ZnO (P6₃mc), Cd substituting for Zn at a mixed (a+c) threading dislocation, 1/3⟨11-23⟩(11̄00) slip system, dislocation line along [0001], lowest-energy core configuration found, 1 defect per 10.4 Å of dislocation length
functional: r²SCAN
d_NN(Cd), bulk, q = 0: 2.16 Å
Löwdin charge of Cd in the bulk, charge state 0: 1.44 e
ΔV_rel (bulk, q = 0): 7.5 Å³

the reaction Rh(EtCp)(cod)* + H* → Rh(cod)* + EtCpH* on Rh(111) precovered with 10.2 H per nm², 1.57 nm² cell, EtCpH: 1-ethylcyclopentadiene, cod: 1,5-cyclooctadiene
functional: RPBE//rev-vdW-DF2
remark: the barrier may be too high, as the path starts above the reactants' lowest state; the path may rise further; a lower path may have been missed; only an estimate, as no saddle converged
barrier height from the separately adsorbed reactants: 1.37 eV

monoclinic ZrO₂ (P2₁/c), yttrium incorporated on the zirconium sublattice neighboring a hydrogen interstitial defect (Y_Zr–Hᵢ), charge +1, spin 1/2, about C1 symmetry, nucleus: O with 2 Zr at 2.08 to 2.13 Å, 1 O at 2.31 Å and 1 Y at 2.47 Å, with the most spin
functional: HSE
remark: a lower, rearranged state exists
isotropic ¹⁷O HFCC: -56.6 MHz
anisotropic ¹⁷O hyperfine coupling constant b (A∥ = a + 2b): -82.5 MHz
¹⁷O C_Q: -9.49 MHz
asymmetry parameter of the electric-field-gradient (EFG) tensor: 0.32
N↑ − N↓ in the atom's Voronoi cell: 0.531 electrons
s-orbital spin population in the atom's PAW sphere: 0.011 electrons

free sheet of graphene, one impact of a neutral 5 eV F atom, incident along the normal, aimed at a point 0.1 Å from the highest C atom, on a line that passes 0.10 Å from C at the top and 1.36 Å from C at the top, slab at 0 K, at the moment of the greatest force on the projectile
functional: PBEsol on r2SCAN geometries
remark: not checked against measurements; one trajectory, not a mean
PE vs. resting slab + distant projectile: 2.51 eV

aqueous cleavage of the Ga-O bond of Ga(OH)2(H2O)-OIn(OH)2(H2O) (a cluster model of an oxide of In, Ga, Zn or Sn, such as IGZO or ITO) by F⁻, 3 additional explicit water molecules, 1 M etchant, pathway in which the metal first binds the incoming group
functional: PBE0-D3(BJ)/SMD//B3LYP-D4
remark: this method missed its lab check; includes the metal's uptake of water; the metal may hold too few waters; forms with a further bridge, which can be much lower, were left out
Gibbs free energy of the reactant complex relative to the separated reactants at 25 °C: -25.0 kJ mol⁻¹
relative Gibbs energy of TS1 (Ga-F formation, 25 °C, separated reactants taken as zero): 1.7 kJ mol⁻¹
intermediate free energy referenced to the free reactants (bond not yet broken, entering group other than water bonded to the metal, 25 °C): -16.1 kJ mol⁻¹
G(TS2) − G(separated reactants) for the Ga–O bond-breaking step at 25 °C: 4.4 kJ mol⁻¹

initially bare Cu(111), then modified (added F: 6.1 per nm²), recoil ejection of F from the surface, kick along the outward normal to the F atom, which has 3 F-Cu bonds to the surface and is outermost, 0.66 nm² cell at 0 K
functional: r2SCAN molecular dynamics
remark: this method missed its lab check on differences between elements' cohesive energies; from the kinematics of one elastic head-on hit from behind, so not a sputtering threshold
minimum He ion energy needed to transfer the threshold recoil energy: 7.26 eV
minimum Ne ion energy needed to transfer the threshold recoil energy: 4.18 eV
minimum Ar ion energy needed to transfer the threshold recoil energy: 4.78 eV
minimum Kr ion energy needed to transfer the threshold recoil energy: 6.93 eV
minimum Xe ion energy needed to transfer the threshold recoil energy: 9.45 eV
knock-on threshold (incident electron energy): 35.0 keV

amorphous In2O3, O atom (bonded to 4 In; 3.61 Å from the defect) at an O vacancy (charge +2; the missing O was bonded to 4 In; nearest metals In at 2.3 Å, In at 2.5 Å, In at 2.5 Å, In at 2.7 Å and In at 3.7 Å)
functional: r²SCAN
remark: such values missed their lab check; a learned potential made the glass
NQCC C_Q for ¹⁷O: 2.96 MHz
EFG tensor asymmetry: 0.72

substitutional defect Al_S in an unsupported 1T-HfS₂ sheet one monolayer thick
functional: HSE
remark: such sites, shapes and spins missed their lab check
net spin magnetic moment (q = +2): 1 μB
nearest-neighbor Al–S distance in charge state +2: 2.47 Å
Al height above the top atomic layer in charge state +2: 0.72 Å
Bader charge on Al (q = +2): 0.68 e
net spin magnetic moment (q = +1): 0.0 μB
nearest-neighbor Al–S distance in charge state +1: 2.54 Å

amorphous Al2O3 with 7.2 OH per nm², C atom (bonded to 3 H and C; 5.2 Å above the adsorbate-free surface's top heavy atom; one of 3 alike) of intact adsorbed Hf(NEtMe)4, coverage 0.45 per nm²
functional: PBEsol ΔSCF on r2SCAN+rVV10 geometries
remark: not checked against measurements; one small patch, and a learned potential made the glass; the surface is metastable, as it has a lower form; at best metastable, as a reacted form is lower
C 1s XPS chemical shift with respect to C bonded to 3 H and one C in gaseous tetrakis(ethylmethylamido)hafnium: 0.01 eV

adsorbate-free GaAs(110), etch step *Ga + *AsH2 + HF(g) → *Ga-F + AsH3(g) (HF turning AsH2 into AsH3; once the site has reacted with 2 HF), cell area 1.35 nm²
functional: transition-state theory on HSE06-D3(BJ)//r2SCAN+rVV10
remark: not checked against measurements; the products lie above the transition state
common logarithm of the rate in s⁻¹ per empty site for crossing the barrier from the gas at 1 Torr and 600 °C: 4.3

gas-phase ligand exchange Pt(CH₃)₂(1,5-cyclooctadiene) + SiH(CH₃)₃ → PtH(CH₃)(1,5-cyclooctadiene) + Si(CH₃)₄, cod: 1,5-cyclooctadiene
functional: transition-state theory with Eckart tunneling on PBE0-D3(BJ)//ωB97X-D3(BJ)
remark: not checked against measurements; part of the path wasn't followed, so the barrier may be higher
log10 k_HPL at 100 °C (k in cm³/molecule/s): -27.7
log10 k_HPL at 200 °C (k in cm³/molecule/s): -25.2
log10 k_HPL at 300 °C (k in cm³/molecule/s): -23.6
log10 k_HPL at 400 °C (k in cm³/molecule/s): -22.5

amorphous In-Ga oxide (In:Ga = 1:2), O atom (neighbours Ga at 1.88 Å (which has 5 O), Ga at 2.01 Å (6 O), In at 2.17 Å (6 O), In at 2.34 Å (6 O); 2.69 Å from the defect) at an O vacancy (charge +2; the missing O was bonded to 1 In and 2 Ga; nearest metals Ga at 2.1 Å, In at 2.1 Å, Ga at 2.2 Å, Ga at 2.6 Å and Ga at 3.4 Å), 1 eV broadening, energy scale calibrated to ZnO's measured peak
functional: LAK with a full core hole on r2SCAN geometries
remark: not checked against measurements; a learned potential made the glass
σ_peak (O K-edge absorption, 1st of 3 peaks): 1.14 Mb
O K-edge XANES peak height (absolute cross section, 2nd of 3 peaks): 0.60 Mb
photoabsorption cross-section σ at the 3rd of 3 O K-edge peaks: 0.62 Mb

α-cristobalite SiO₂ (101) with a trimethylsiloxy grafting density of 2.4 nm⁻² and a surface OH density of 2.4 nm⁻², B atom (in BH3; bonded to 3 H, and to C and Si of the surface) of reacted BH3 (turned into CH6B (with CH3 from the slab, on Si)), 0.61 nm⁻² coverage
functional: r2SCAN ΔSCF on r2SCAN+rVV10 geometries
remark: its lab check passed, but had no case like this; one of several forms of this termination; other products may be lower
B 1s BE (vs. E_vac of the adsorbate-free surface, one-point calibration to experiment): 194.09 eV

amorphous In-Ga-O with In:Ga = 2:1, O atom (bonded to 3 In and 1 Ga; 2.30 Å from the defect) at an O vacancy (charge 0; the missing O was bonded to 2 In and 1 Ga; nearest metals In at 1.7 Å, In at 1.9 Å, Ga at 2.0 Å, In at 3.6 Å and In at 3.8 Å)
functional: HSE06 on r2SCAN geometries
remark: such values missed their lab check; a learned potential made the glass
NQCC C_Q for ¹⁷O: -2.86 MHz

reaction Ru(chd)(CO)2* → Ru(CO)2* + chd* on Al/Ru-terminated RuAl(110), chd: 1,3-cyclohexadiene
functional: harmonic transition-state theory on rev-vdW-DF2
remark: this method missed its lab check on barriers; DFT didn't follow the whole path
decadic logarithm of the forward rate coefficient in s⁻¹ at 200 °C: 1.6
decadic logarithm of the forward rate coefficient in s⁻¹ at 300 °C: 3.7
decadic logarithm of the forward rate coefficient in s⁻¹ at 400 °C: 5.1
common logarithm of the rate constant of the back reaction in s⁻¹ per site, at 300 °C and unit coverages: 4.4

GaN, aluminum incorporated on the gallium sublattice neighboring manganese incorporated on the gallium sublattice (Al_Ga–Mn_Ga), charge -1, spin 5/2, about C1 symmetry, nucleus: Ga with 4 N at 1.90 to 1.96 Å, 3.18 Å from the atom with the most spin
functional: PBEsol on HSE06 geometries
remark: the isotropic part lacks core polarization
isotropic hyperfine parameter a(⁶⁹Ga): 12.0 MHz
axial hyperfine coupling constant b of ⁶⁹Ga (with A∥ = a + 2b): 0.57 MHz

(La, P)-codoped t-HfO₂ (P42/nmc) with dopants on 3.12% and 3.12% of cation sites, respectively, unstressed, disorder represented by a single Hf₃₀LaPO₆₄ quasirandom cell
functional: r2SCAN+rVV10
remark: the tetragonal cell is distorted, and is tetragonal only on average
volume/cation: 33.40 Å³

interstitial Co in amorphous Si₄O₅N₂, charge state 0, averaged over the lowest-energy site in each cell
functional: r²SCAN
remark: a learned potential made the glass; charge or spin leaves the guest in some cells
net Bader charge of Co: 0.56 e
total magnetic moment: 1 μB

short-circuited RuAl(110)/Hf₀.₅Zr₀.₅O₂(001)/RuAl(110) capacitor with a ferroelectric Pca2_1 film, 8 cation planes thick, ordered alloy, CsCl-type RuAl strained to fit the film, abrupt single-domain model, polarization counted from cubic fluorite, with 1 O removed for each outermost cation at its top interface
functional: LDA on r2SCAN+rVV10 geometries
remark: not checked against measurements
net energy change on reversing the polarization from down to up: 0.39 J/m²

polar Pca2₁ phase of Hf₀.₅Zr₀.₅O₂ with 3.12 cat.% Be and compensating vacancies on 1.56% of O sites, epitaxially strained to the (111) plane of the polar phase at 0% biaxial strain, in its own lowest-energy orientation, single Zr₁₆Hf₁₅BeO₆₃ SQS
functional: r2SCAN+rVV10
mean Bader charge on Be atoms: 1.76 e
mean Bader charge on Hf atoms: 2.73 e
mean Bader charge on Zr atoms: 2.69 e
mean Bader charge on O atoms: -1.36 e

clean hexagonal La₂O₃(0001) surface, reaction La* + SiF4(g) → [1 Si in La's place, with 1 F adsorbed]* + LaF3(g) at a top La atom (originally bonded to 6 O), 1.20 nm² supercell
functional: ωB97M-V//r2SCAN+rVV10
remark: not checked against measurements
reaction energy for the conversion step: 0.79 eV

ligand-exchange pathway from SiH₃Br + AlH₃ to SiH₄ + AlH₂Br in the gas phase
functional: transition-state theory with Eckart tunneling on r2SCAN-D4//ωB97X-D3(BJ)
remark: not checked against measurements; overstated, as the saddle lies below the reactants
log10 k_HPL at 100 °C (k in cm³/molecule/s): -11.4
log10 k_HPL at 200 °C (k in cm³/molecule/s): -11.6
log10 k_HPL at 300 °C (k in cm³/molecule/s): -11.7
log10 k_HPL at 400 °C (k in cm³/molecule/s): -11.8

initially clean m-HfO₂(1̄11) with an adsorbed HF density of 5.3 × 10¹⁴ cm⁻², 1.31 nm² supercell
functional: r2SCAN+rVV10
remark: a rebuilt layer, which a real surface needn't reach
number of cleaved back bonds in the supercell: 6

Si, aluminum at a substitutional site neighboring a chromium interstitial defect (Al_Si–Crᵢ), net spin moment: 4 μB for charge +1, 5 μB for charge 0
functional: HSE
ΔQ (+1/0): 1.05 amu^½ Å
largest atomic displacement between the +1 and 0 charge states: 0.07 Å